First-principles data

Cr₄Al₁₃Si₄ [F-43m] was studied in r²SCAN, where its Cr 3d orbital occupancy per atom equals 5.6, its Cr 3d-band center vs. E_F (occupied states) equals -2.18 eV, its Al 3p orbital occupancy per atom equals 2.0, its Al 3p-band center vs. E_F (occupied states) equals -4.38 eV, its Si 3p orbital occupancy per atom equals 2.8 and its Si 3p-band center vs. E_F (occupied states) equals -4.30 eV.

Mg₅RhAg [P4/mmm] was studied in r²SCAN, where its Rh 4d orbital occupancy per atom equals 9.1, its Rh 4d-band center vs. E_F (occupied states) equals -2.14 eV, its Ag 4d orbital occupancy per atom equals 9.9 and its Ag 4d-band center vs. E_F (occupied states) equals -5.35 eV.

Within r²SCAN, LaPtGe₂ [Cmcm] is found to have a Ge 4s orbital occupancy per atom of 1.4, a Ge 4s-band center vs. E_F (occupied states) of -8.91 eV, a Ge 4p orbital occupancy per atom of 2.7 and a Ge 4p-band center vs. E_F (occupied states) of -3.37 eV.

BiSn₂S₄ [R-3m] was studied in r²SCAN+rVV10, where its S 3p orbital occupancy per atom equals 4.6 and its S 3p-band center vs. E_F (occupied states) equals -3.33 eV.